Simulation summary

Crystal	Symmetry	System	Functional	Result
KSn2SbSe6	P-31m	temperature: 600, bands: hse06, doping: 21	Boltzmann transport with scattering in proportion to the density of states (r2SCAN's bands fitted to HSE06's, with spin-orbit coupling)	S (n-type, 10²¹ cm⁻³, 600 K, 1/τ ∝ DOS) -78 μV K⁻¹; thermopower at 600 K for hole doping of 10²¹ cm⁻³ in the DOS scattering model 125 μV K⁻¹
tetraphosphorus triselenide (P4Se3)	R3m	temperature: 600, bands: hse06, doping: 21	Boltzmann transport with scattering in proportion to the density of states (r2SCAN's bands fitted to HSE06's, with spin-orbit coupling)	S (n-type, 10²¹ cm⁻³, 600 K, 1/τ ∝ DOS) -13 μV K⁻¹; thermopower at 600 K for hole doping of 10²¹ cm⁻³ in the DOS scattering model 105 μV K⁻¹
BaSr2PbTe4	Cmmm	temperature: 600, bands: hse06, doping: 21	Boltzmann transport with scattering in proportion to the density of states (r2SCAN's bands fitted to HSE06's, with spin-orbit coupling)	S (n-type, 10²¹ cm⁻³, 600 K, 1/τ ∝ DOS) -9 μV K⁻¹; thermopower at 600 K for hole doping of 10²¹ cm⁻³ in the DOS scattering model 76 μV K⁻¹
PtAs2	Pa-3	-	Boltzmann transport with scattering in proportion to the density of states (r2SCAN's bands fitted to HSE06's, with spin-orbit coupling)	S (n-type, 10²¹ cm⁻³, 600 K, 1/τ ∝ DOS) 28 μV K⁻¹; thermopower at 600 K for hole doping of 10²¹ cm⁻³ in the DOS scattering model 20 μV K⁻¹
gold oxychloride (AuOCl)	R-3	temperature: 600, bands: hse06, doping: 21	Boltzmann transport with scattering in proportion to the density of states (r2SCAN's bands fitted to HSE06's, with spin-orbit coupling)	S (n-type, 10²¹ cm⁻³, 600 K, 1/τ ∝ DOS) -62 μV K⁻¹; thermopower at 600 K for hole doping of 10²¹ cm⁻³ in the DOS scattering model 279 μV K⁻¹
pyrite-type platinum pernitride	-	temperature: 600, bands: hse06, doping: 21	Boltzmann transport with scattering in proportion to the density of states (r2SCAN's bands fitted to HSE06's, with spin-orbit coupling)	S (n-type, 10²¹ cm⁻³, 600 K, 1/τ ∝ DOS) -140 μV K⁻¹; thermopower at 600 K for hole doping of 10²¹ cm⁻³ in the DOS scattering model 60 μV K⁻¹
CaTe2	Pa-3	temperature: 600, bands: hse06, doping: 21	Boltzmann transport with scattering in proportion to the density of states (r2SCAN's bands fitted to HSE06's, with spin-orbit coupling)	S (n-type, 10²¹ cm⁻³, 600 K, 1/τ ∝ DOS) -171 μV K⁻¹; thermopower at 600 K for hole doping of 10²¹ cm⁻³ in the DOS scattering model 181 μV K⁻¹
arsenic trisulfide (As2S3)	P6_3	temperature: 600, bands: hse06, doping: 21	Boltzmann transport with scattering in proportion to the density of states (r2SCAN's bands fitted to HSE06's, with spin-orbit coupling)	S (n-type, 10²¹ cm⁻³, 600 K, 1/τ ∝ DOS) -120 μV K⁻¹